Simulation summary

According to DFT (PBEsol), CoMgK$_{2}$H$_{6}$ [P$\bar{3}$m1, trigonal] (10 GPa) has a cell volume per atom of 10 Å3/atom.